{"formula": "Al2Au2La", "sg": "P4/nmm", "xc": "r²SCAN", "R(450 nm) [%]": 51, "R(550 nm) [%]": 52, "R(633 nm) [%]": 52, "R(650 nm) [%]": 55}
{"formula": "Hf3Pd3Sb4", "sg": "I-43d", "xc": "r²SCAN", "elastic tensor component C11 [GPa]": 201, "elastic tensor component C12 [GPa]": 92.1, "elastic tensor component C44 [GPa]": 47.2}
{"formula": "Mg2PdSi2", "sg": "C2/m", "xc": "r²SCAN", "interband imaginary permittivity ε″ at 3 eV": 22, "interband imaginary permittivity ε″ at 5 eV": 6.6}
{"formula": "Zn(NH3)2Se4", "sg": "P21", "xc": "r2SCAN+rVV10", "shear modulus μ [GPa]": 10.6, "elastic modulus [GPa]": 26.7, "negative ratio of transverse to axial strain": 0.26, "ρ [g/cm³]": 3.64, "bulk modulus of elasticity [GPa]": 18.8, "universal elastic anisotropy index": 0.25}
{"formula": "γ-zirconium monohydride", "xc": "r²SCAN", "abs. cross section per particle volume (small sphere in water, 400–700 nm) [μm²/μm³]": 17, "abs. cross section per particle volume (small sphere in water, 700–1350 nm) [μm²/μm³]": 6.1}
{"formula": "Br6CaLi2Sr", "sg": "R3", "xc": "r2SCAN+rVV10", "nearest-neighbour bond length d(Li–Br) [Å]": 2.66, "nearest-neighbour bond length d(Ca–Br) [Å]": 2.88, "nearest-neighbour bond length d(Sr–Br) [Å]": 3.00}
{"formula": "DyInNi", "sg": "P-62m", "xc": "r²SCAN", "nearest-neighbour bond length d(Ni–In) [Å]": 2.65, "nearest-neighbour bond length d(Dy–Ni) [Å]": 2.92}
{"formula": "FeGeNi6", "sg": "P4/mmm", "xc": "r²SCAN", "logarithmic volume derivative of the magnetic moment": 0.61, "bulk modulus of elasticity [GPa]": 210}